crystal & space group & method & result \\
\hline
Ti4VN4 & I4/m & DFT-r2SCAN & reflectance at a wavelength of 450 nm 58 %; reflectance at a wavelength of 550 nm 60 %; reflectance at a wavelength of 633 nm 63 %; reflectance at a wavelength of 650 nm 63 % \\
Na2GeAs2 & Ibam & r2SCAN+rVV10 shifted to the HSE06 gap & refractive index at 589 nm for light polarized along a 3.14; n_b(589 nm) 3.61; c-axis refractive index at 589 nm 3.66 \\
Ti₅Mn₄Fe & P4/mmm & DFT-r2SCAN & μ_0M 0.34 T; spin polarisation P(E_F) -63 % \\
Hf₂TiRh₅ & Pbam & DFT-r2SCAN & reflectance at a wavelength of 450 nm 48 %; reflectance at a wavelength of 550 nm 50 %; reflectance at a wavelength of 633 nm 53 %; reflectance at a wavelength of 650 nm 53 % \\